Computed values

| Crystal | Space group | Functional | Result |
|---|---|---|---|
| Y2Si(PO4)2(P2O7) | P21212 | r2SCAN meta-GGA | V/N 14.2 Å^3/atom |
| monoclinic VP2O7 | P2_1 | r2SCAN+U and HSE06 | maximum longitudinal piezoelectric coefficient e33* 0.43 C/m²; maximum longitudinal piezoelectric strain constant 3.8 pC/N; largest piezoelectric shear constant d 8.8 pC/N; absolute value of the hydrostatic piezoelectric charge coefficient 4.4 pC/N; largest longitudinal piezoelectric voltage constant 49.0 mV m/N; maximum k_t² 1.5 % |